DFT results

[r2SCAN] wurtzite beryllium monoxide [P6₃mc]: r2SCAN (∂p/∂T)_V at 300 K = 3.07 MPa/K